DFT results

Crystal; Space group; Functional; min. optical phonon freq. at Γ (imag. as negative) [1/cm]
cubic NiSr2O4; Fd-3m; SevenNet-l3i5 (machine-learned potential); -41.40
trigonal Bi8Ru4PdNi3; P-3m1; PET-OMat-S (machine-learned potential); -25.41